{"formula": "polar orthorhombic HfO2 (space group 29) with cation-site Ca at 3.12% and compensating O vacancies on 1.56% of the O sublattice", "case": "(001) film, -1% biaxial strain, Hf31CaO63 SQS cell, single domain, axis 1 = long axis, axis 3 ∥ P (fluorite reference)", "xc": "DFT-r2SCAN", "remark": "not checked against measurements", "clamped-film piezoelectric coefficient d33,f along the film normal [pm/V]": -2.09}
{"formula": "amorphous SiO2 with 4.1 OH/nm²", "case": "reaction [C6H5O3P]H* + MoCl5 → [C6H5O3P]MoCl4* + HCl at a full inhibitor layer of phenylphosphonic acid (bound by PhPO3H2 + OH* → PC6H6O3* + H2O; 3.4 per nm²), less one molecule per cell,, A = 1.45 nm² per cell", "xc": "r²SCAN+rVV10", "remark": "not checked against measurements; from a constrained structure, not a true saddle; one patch of a glass that a learned potential made; the products lie above the transition state; the slab has a lower form", "TS energy relative to separated reactants [eV]": -0.38}
{"formula": "Mo(110) surface with a 1/2 ML (2×1) oxygen overlayer in threefold sites", "case": "surface Mo atom (bonded to O and 10 Mo, and to C of the adsorbate; 1.1 Å below the adsorbate-free surface's top heavy atom) beside intact adsorbed 3-hexyne, surface coverage 0.89 nm⁻²", "xc": "PBEsol ΔSCF on r²SCAN+rVV10 geometries", "remark": "its lab check passed, but had no case like this; a bond of the surface opens", "Mo 3d5/2 core-electron binding energy (CEBE) from EF on a scale anchored to one measured line [eV]": 228.18, "Mo 3d5/2 chemical shift referenced to the substrate's own Mo 3d5/2 line [eV]": 0.28}
{"formula": "gas-phase reaction Li(OEt) → Li(OH) + C2H4", "xc": "transition-state theory on ωB97M(2)//PBE0-D3(BJ)", "remark": "not checked against measurements", "lg(k∞/s⁻¹) at T = 200 °C": -13.7, "lg(k∞/s⁻¹) at T = 300 °C": -8.9, "lg(k∞/s⁻¹) at T = 400 °C": -5.6}
{"formula": "IrSi", "sg": "Pnma", "case": "randomly placed Si vacancies, 12.0 per 100 lattice sites, or 24% of the Si sites", "xc": "LDA on PBEsol geometries", "remark": "a cell changed shape, which a film might not allow", "g(EF), electronic density of states per atom at the Fermi level [states/(eV atom)]": 0.40}
{"formula": "amorphous In-Ga oxide (In:Ga = 1:5)", "case": "Ga atom (bonded to 4 O; 3.69 Å from the defect) at an O vacancy (charge +2; the missing O was bonded to 1 In and 2 Ga; nearest metals Ga at 2.0 Å, In at 2.4 Å, Ga at 2.5 Å, Ga at 3.4 Å and Ga at 3.7 Å)", "xc": "DFT-r2SCAN", "remark": "not checked against measurements; a learned potential made the glass; the structure isn't a minimum in HSE06; includes a lasting rearrangement of the glass; without the cell's charged background, about 0.2 eV higher per unit of positive charge; with the core hole its sign may differ", "initial-state contribution to the Ga 1s binding energy shift from the average over Ga atoms in the defect-free film [eV]": 0.45, "initial-state Ga 1s core-level binding energy shift relative to the same atom in the defect-free structure [eV]": 0.23}
{"formula": "the gas-phase reaction WF4 + NH3 → WF3(NH2) + HF", "xc": "CCSD(T)//PBE0-D3(BJ)", "remark": "not checked against measurements", "ΔH_rxn at 298 K [kJ mol⁻¹]": 34.5}
{"formula": "the gas-phase reaction AlF2I → AlFI + F", "xc": "rev-vdW-DF2//PBE0-D3(BJ)", "remark": "not checked against measurements", "ΔrH(298 K) [kJ mol⁻¹]": 633.2}
{"formula": "the gas-phase dissociative electron attachment e⁻ + AuCl(PMe3) → AuCl⁻ + PMe3", "xc": "PBE0-D3(BJ)//ωB97X-D3(BJ)", "remark": "not checked against measurements", "thermodynamic threshold (T = 0 K) [eV]": 1.07}
{"formula": "Ru", "sg": "P6_3/mmc", "case": "unsupported (0001) film with a thickness of 0.43 nm, made, 2 monolayers", "xc": "DFT-r2SCAN", "remark": "not checked against measurements", "per-atom excess energy E_exc vs. bulk (0 K) [eV atom⁻¹]": 1.081, "excess energy per unit nominal surface area at 0 K [J m-2]": 2.73}
{"formula": "fluorinated alpha-Al2O3(0001), 15.3 F/nm²", "case": "ligand transfer F* + NbCl5 → Cl* + NbFCl4, which hands Cl to a top Al atom (originally bonded to 3 O and 3 F), surface area of 1.37 nm² per cell", "xc": "ωB97M-V//r²SCAN+rVV10", "remark": "not checked against measurements; a surface atom is also pulled from its site; the product has a lower form", "E_rxn, isolated reactants to isolated products [eV]": 2.46}
{"formula": "aqueous-phase reaction of NH3 with Si(OH)3-SiH3 (Si cluster model) that breaks the Si-Si bond", "case": "3 additional explicit water molecules, 1 M etchant, associative pathway, not the lowest path found", "xc": "DLPNO-CCSD(T)/CBS//B3LYP-D4 plus ωB97M-V/SMD solvation", "remark": "this method missed its lab check", "Gibbs free energy barrier at 25 °C (largest rise from the reactants or any preceding minimum) [kJ mol⁻¹]": 108.2}
{"formula": "O vacancy near the SiO2/strained-Si0.75Ge0.25(001) interface, strain set by Si", "case": "2.0 Å into the amorphous SiO2 from interface 1, total charge 0, reaction: Si-Si + H2O → Si-OH + H-Si", "xc": "r²SCAN+rVV10", "remark": "one path at one site in one model; not checked against measurements", "activation energy of the forward reaction [eV]": 1.09, "reverse barrier [eV]": 2.17, "reaction energy (negative = exothermic) [eV]": -1.08}
{"formula": "thiophene adsorbed on bare TiN(100)", "case": "coverage 0.86 per nm², intact", "xc": "rev-vdW-DF2", "remark": "the same calculation in r2SCAN+rVV10 missed its lab check", "electronic adsorption energy ΔE_ads, exothermic negative [eV]": -0.90}
{"formula": "Si etch reaction in which OH⁻(aq) accompanied by N(CH3)4⁺(aq) cleaves the Si-Si bond of the model cluster Si(SiH3)2(OH)-SiH3", "case": "associative route in 1 M pre-associated etchant with 3 extra explicit solvent waters", "xc": "ωB97M-V/C-PCM//B3LYP-D4", "remark": "this method missed its lab check; the change with temperature is unreliable", "log10 of the per-bond transition state theory rate in s⁻¹ at 80 °C with 1 M preformed etchant complex": 5.6}
{"formula": "BuPO3H2 adsorbed on W(110), with half a layer of O in threefold hollows (2×1)", "case": "molecular adsorption, coverage 0.59 nm⁻²", "xc": "rev-vdW-DF2", "remark": "not checked against measurements", "electronic adsorption energy ΔE_ads, exothermic negative [eV]": -1.93}